Simulation summary

Q: What does PBE0-D3(BJ)//ωB97X-D3(BJ) give for dissociative electron ionisation of an isolated RhBr(CO) molecule into RhBr⁺, neutral CO and 2 outgoing electrons (remark: not checked against measurements)?
A: The thermochemical threshold energy at 0 K is 10.65 eV.

Task: estimate the r2SCAN+rVV10 result for the reaction SiH3* → SiH2* + H* (decomposition of an adsorbed fragment; the group's H moves to a surface Si atom that is three or more bonds from its site, and its Si atom bonds to a surface Si atom that is bonded to its site) at the two atoms of one dimer (Si-SiH3 and Si-H) on otherwise clean Si(001)-(2×1) with one subsurface Ge atom directly below the reaction site (cell cross-section 2.36 nm² parallel to the surface) (remark: not checked against measurements; a bare dimer is flat rather than buckled in some state; other bonds change too; the product isn't quite the equation's).
Answer: reaction energy 0.74 eV

Task: estimate the r2SCAN-D4/SMD//B3LYP-D4 with no outer waters result for the aqueous conversion of [B(O2)(OH)3]²⁻ (tetrahedral, singlet, ligand bound by 1 O) to [BO2(HO2)]²⁻ (trigonal planar, singlet, ligand bound by 1 O, protonated at O) (balanced by liquid water; ligand, in any protonation state: peroxide) (remark: not checked against measurements).
Answer: standard Gibbs energy change at 25 °C 1.4 kJ/mol

Task: estimate the one-shot HSE06 on r2SCAN+rVV10 orbitals and geometries result for a T-phase (P42/nmc) HfO2 (110) film with 6 layers of metal ions and vacuum on both sides (1 O replaced with 1 NH per face per 26 Å² surface unit cell, indices based on a 3.6 × 3.6 × 5.2 Å unit cell) (remark: not checked against measurements).
Answer: energy of the crystal that it was cut from relative to the bulk monoclinic (P21/c) phase 155.5 meV per cation

Q: What does HSE06 on r2SCAN geometries give for a Ga atom (bonded to 4 O at 1.81 to 1.95 Å) in amorphous In-Ga oxide (In:Ga = 1:2) (defect-free, quenched sample 2) (remark: such values missed their lab check; a learned potential made the glass)?
A: The quadrupole coupling C_Q of ⁷¹Ga is 21.9 MHz.

Task: estimate the LC-ωPBE-D3(BJ)/SMD//B3LYP-D4 with no outer waters result for the electrode reaction [VOCl2(H2O)3]⁺ + H⁺ + e⁻ ⇄ [VCl2(OH)(H2O)3]⁺ in aqueous media (remark: the same calculation in ωB97M-V/SMD missed its lab check; the method's mean absolute error on like measurements is 0.44 V).
Answer: standard reduction potential vs SHE 1.19 V

Task: estimate the r2SCAN+rVV10//rev-vdW-DF2 result for the reaction SiOCH(CH2N(CH3)2)(CH3)* → dmap* + Si* on Ni-terminated δ-Ni2Si(100) (axes b < a < c) (dmap: 1-dimethylamino-2-propoxide) (remark: the same calculation in rev-vdW-DF2 missed its lab check; the saddle has no imaginary mode on a rigid slab).
Answer: activation barrier from the adsorbed reactant 1.18 eV

Q: What does ωB97M-V//ωB97X-D3(BJ) give for the gas-phase dissociation PhNHMe → C6H6N (SMILES [NH]c1ccccc1) + CH3 (parent molecule: N-methylaniline) (remark: not checked against measurements)?
A: The bond dissociation energy at 0 K is 3.11 eV.

Task: estimate the unimolecular rate theory on r2SCAN-D4//PBE0-D3(BJ) result for gaseous MoO2I2 (10 Pa partial pressure, N2 buffer gas at 100 Pa) (remark: the same calculation in ωB97M-V missed its lab check on main-group rates).
Answer: log10 of an upper bound on the total one-step unimolecular decomposition rate in s⁻¹ (100 °C) -24.7, log10 of an upper bound on the total one-step unimolecular decomposition rate in s⁻¹ (200 °C) -16.6, log10 of an upper bound on the total one-step unimolecular decomposition rate in s⁻¹ (300 °C) -11.4, log10 of an upper bound on the total one-step unimolecular decomposition rate in s⁻¹ (400 °C) -7.8 and temperature at which an upper bound on the total one-step unimolecular decomposition rate reaches 0.01 s⁻¹ 685 °C

Q: What does r2SCAN+rVV10 on rev-vdW-DF2 geometries give for an ordered monolayer of the aminosilane C12H29NSi (O-H* + R-SiMe2(NMe2) → O-SiMe2R* + HNMe2, R = octyl) on α-quartz SiO2(0001) surface with a geminal silanol density of 9.7 nm⁻² (surface density 2.44 molecules per nm², 2 in each cell) (remark: not checked against measurements)?
A: The reaction energy per molecule (from the uncoated surface and the gas, negative if favourable) is -1.02 eV.

Task: estimate the RPBE//rev-vdW-DF2 result for Ru–O bond cleavage in adsorbed RuO on Ru(10-11), leaving Ru* and O* (remark: this method puts whole depositions too far uphill).
Answer: reaction energy (each species adsorbed separately) -0.29 eV

Task: estimate the CCSD(T)//PBE0-D3(BJ) result for the gas-phase reaction BH2Et → BH + C2H6 (remark: not checked against measurements).
Answer: reaction enthalpy at 298 K 332.1 kJ/mol